Simulation summary

## (010) NbLuSr$_2$O$_6$ double perovskite surface, 8.7 Å thick layer
DFT-HSE06 results
valence band maximum below the vacuum level: 6.5 eV

## hafnium(IV) oxide (HfO$_2$) (Pmn2$_1$, no. 31), (100) surface plane, 5.1 Å thick layer
DFT-r2SCAN results
electron affinity: 2.2 eV
measured: HfO2 (phase not stated): electron affinity = 2.7 eV

## SnCa$_2$Te$_3$ (Immm, no. 71), Bi$_\text{Sn}$, Bi doping level: 20%
mBEEF results
theoretical largest eigenvalue gap in the neighborhood of the Fermi level: 0.919 eV
theoretical HOMO-LUMO energy gap ΔE$_{HL}$: 0.000 eV

## CuIrCa$_2$N (P4/mmm, no. 123), neutral Va$_\text{Cu}$, 30 atoms/cell
BEEF-vdW results
average DOS within approximately ±0.4 eV of the Fermi level: 0.387 states/eV per atom

## CsI2F (P4/mmm)
DFT-r2SCAN results
V/N: 39 A^3/atom

## (110) ZnW$_2$Ti$_3$ surface (P4/mmm, no. 123), 6.7 Å thick layer
DFT-r2SCAN results
mean nearest-neighbour distance: 2.661 Å
vertical distance between the film's topmost and bottommost nuclei: 4.441 Å
shortest interatomic contact: 2.619 Å

## CuCrGeS4 (C2/m), neutral Ge-on-S antisite (next to 1 Cr, 1 Cu and 2 Ge), 28-atom cell
PBEsol+DMFT results
highest long-lived on-site d-electron moment in the paramagnetic (PM) phase: 3.317 μ_B
largest instantaneous d-electron local moment: 3.524 μ_B

## Cd$_4$Se$_3$Te (P$\bar{4}$m2, no. 115), neutral Te$_\text{Se}$ (site 2 of 2), 32 atoms/cell
DFT-HSE06 results
average nearest-neighbor outward relaxation at the defect site: 0.127 Å
largest displacement magnitude among host-lattice atoms: 0.130 Å